Computed values

crystal & symmetry & theory & remark & result \\
\hline
RuAl6 & Cmcm & r2SCAN+rVV10//rev-vdW-DF2 & has imaginary modes & ΔfH at T = 298 K within the harmonic approximation -0.337 eV per atom \\
ε-dititanium nitride & P4_2/mnm & rev-vdW-DF2 & not checked against measurements & ΔHf(298 K) from Ti(s) and N2(g, 1 bar), harmonic approximation -1.429 eV per atom \\
CoZn13 & C2/m & optB88-vdW//rev-vdW-DF2 & not checked against measurements & ΔfH at T = 298 K within the harmonic approximation -0.048 eV per atom \\
Ni3Si2 & Cmcm & RPBE//rev-vdW-DF2 & - & ΔfH at T = 298 K within the harmonic approximation -0.492 eV per atom \\
Pd5B2 & C2/c & rev-vdW-DF2 & not checked against measurements; counts from a falsely ferromagnetic state of an element & ΔfH at T = 298 K within the harmonic approximation -0.268 eV per atom \\
fluorite-type NbH2 & Fm-3m & optB88-vdW//rev-vdW-DF2 & not checked against measurements & ΔHf(298 K) from Nb(s) and H2(g, 1 bar), harmonic approximation -0.211 eV per atom \\
BiI3-type vanadium(III) bromide & - & RPBE//rev-vdW-DF2 & not checked against measurements; open d shells are described poorly without a U & ΔHf(298 K) from V(s) and Br2(g, 1 bar), harmonic approximation -0.858 eV per atom \\
cubic dititanium carbide & - & RPBE//rev-vdW-DF2 & not checked against measurements & ΔfH at T = 298 K within the harmonic approximation -0.666 eV per atom \\